[RPBE//rev-vdW-DF2] the reaction SiCl4* → SiCl3* + Cl* on Rh(111) (remark: the saddle is mainly another motion than the bond's breaking): apparent activation energy relative to the gas-phase reactant = 1.20 eV
[RPBE//rev-vdW-DF2] reaction Al(C2H5)2(Cp)* → Al(C2H5)(Cp)* + C2H5* on Al-terminated Al3Ti(110) (remark: the barrier may be far too high, as the path may not begin at the reactant's lowest pose; the saddle is mainly another motion than the bond's breaking): apparent activation energy relative to the gas-phase reactant = 0.69 eV
[RPBE//rev-vdW-DF2] SiF3CH3 dissociation into CH3 and SiF3 on the Si-terminated (011) surface of PtSi (lattice axes b < a < c): apparent activation energy relative to the gas-phase reactant = 2.10 eV
[RPBE//rev-vdW-DF2] fragmentation of adsorbed SiH3N(CH3)2 into N(CH3)2 and SiH3 adspecies on Si-terminated NiSi2(111) (remark: only an estimate, as no saddle converged): apparent activation energy relative to the gas-phase reactant = 0.56 eV
[RPBE//rev-vdW-DF2] reaction EtCpH* → (EtCp)* + H* on Co/Si-terminated CoSi2(110), EtCpH: 1-ethylcyclopentadiene: apparent activation energy relative to the gas-phase reactant = 0.99 eV
[optB88-vdW//rev-vdW-DF2] MoO2Cl2* → MoO2Cl* + Cl* on Mo(110) precovered with 7.1 NH/nm², 1.12 nm² cell (remark: the same calculation in rev-vdW-DF2 missed its lab check on clean surfaces' barriers; the layer has a lower arrangement that the search missed; the layer rearranges into a higher form than its reference, and a lower one may exist; the search may have missed a lower arrangement of the layer): apparent activation energy relative to the gas-phase reactant = -4.07 eV, ΔEa,app (covered − clean), with gas-phase reference states = 0.40 eV
[r2SCAN+rVV10//rev-vdW-DF2] reaction Ru(EtCp)2* → Ru(EtCp)* + (EtCp)* on Ru(10-15) precovered with 1.2 (EtCp) per nm², 1.69 nm² cell (remark: the same calculation in rev-vdW-DF2 missed its lab check on clean surfaces' barriers): apparent activation energy relative to the gas-phase reactant = -2.61 eV, ΔEa,app (covered − clean), with gas-phase reference states = 0.96 eV
[optB88-vdW//rev-vdW-DF2] N2H4* → NH2NH* + H* on Ir(111) precovered with 7.8 NH/nm², 1.03 nm² cell (remark: the same calculation in rev-vdW-DF2 missed its lab check on clean surfaces' barriers; any barrier to entering the layer is left out): apparent activation energy relative to the gas-phase reactant = 0.17 eV
[r2SCAN+rVV10//rev-vdW-DF2] the reaction AlH2(acac)* → AlH(acac)* + H* on Al-terminated θ-CuAl2(001), acac: acetylacetonate (remark: the same calculation in rev-vdW-DF2 missed its lab check): apparent activation energy relative to the gas-phase reactant = -1.68 eV
[rev-vdW-DF2] Al/Co-terminated CoAl(110): Al(Me-amd)(CH3)2* -> Al(CH3)2* + Me-amd*, Me-amd: N,N'-dimethylacetamidinate (remark: this method missed its lab check; the barrier may be far too high, as the path may not begin at the reactant's lowest pose): apparent activation energy relative to the gas-phase reactant = -1.51 eV
[RPBE//rev-vdW-DF2] SiBr2Cl2(a) → SiBrCl2(a) + Br(a) step on the C49-TiSi2(021) slab terminated by Si (bulk cell with a < c < b) (remark: the saddle is mainly another motion than the bond's breaking): apparent activation energy relative to the gas-phase reactant = 1.16 eV
[RPBE//rev-vdW-DF2] surface reaction cyclo[CH2CH2CH2CH2CH2](ads) → cyclo[CH2CH2CH2CH2CH](ads) + H(ads) on Ni(111): apparent activation energy relative to the gas-phase reactant = 1.35 eV